Calculated properties

Crystal  Symmetry  System  Method  Directional harmonic mean hole mass ⟨1/m_h*⟩⁻¹ [m_0]
Mg4 O5 Zn1  Immm  -  GGA-PBE  2.118
S4 Se2 Sn3  -  free-standing 2D crystal, +1.5% uniaxial strain in its plane, at right angles to a shortest lattice vector, other dimensions held  PBE+D3  0.394